An ordered monolayer of the aminosilane C22H49NSi (O-H* + R-SiMe2(NMe2) → O-SiMe2R* + HNMe2, R = octadecyl) on α-quartz SiO2(10-10) with 7.6 vicinal silanols per nm² (2.55 molecules per nm², 2 per cell) was studied in rev-vdW-DF2, where its number of gauche defects in the chains equals 1 per cell, its mean count of surface attachment bonds equals 1 per molecule and its mean bonding distance between silicon in the molecule and oxygen in the surface equals 1.71 angstrom.

A C atom (in a molecule with no bond to the surface; bonded to 3 H and C; one of 2 alike) of intact adsorbed 3-hexyne on a-HfO₂ with OH coverage of 6.7 nm⁻² (0.84 nm⁻² coverage) was studied in r2SCAN ΔSCF on r2SCAN+rVV10 geometries (remark: not checked against measurements; one small patch, and a learned potential made the glass), where its core-level C 1s binding-energy shift (relative to C bonded to 3 H and C in gaseous hexyne) equals -1.12 eV, its initial-state part of the C 1s shift (relative to C bonded to 3 H and C in gaseous hexyne) equals -0.05 eV and its final-state (screening) part of the C 1s shift (relative to C bonded to 3 H and C in gaseous hexyne) equals -1.07 eV.